First-principles data

DFT (PBEsol) run on hafnium germanate (I4_1/amd) finished: directional harmonic mean hole mass ⟨1/m_h*⟩⁻¹ = 2.319 m_0, Hill-averaged shear modulus G_H = 91.61 GPa, isotropic Young's modulus in the Voigt–Reuss–Hill (VRH) scheme = 240.9 GPa, elastic modulus C11 = 384.9 GPa, elastic modulus C12 = 83.33 GPa, elastic modulus C13 = 143.9 GPa
rev-vdW-DF2 run on silver metaborate (C2/c) finished: directional harmonic mean hole mass ⟨1/m_h*⟩⁻¹ = 1.844 m_0, Hill-averaged shear modulus G_H = 24.61 GPa, isotropic Young's modulus in the Voigt–Reuss–Hill (VRH) scheme = 67.11 GPa, Poisson's ratio (Voigt–Reuss–Hill average) = 0.364, v_L (polycrystal) = 4.748 km/s, shear sound speed (polycrystalline) = 2.198 km/s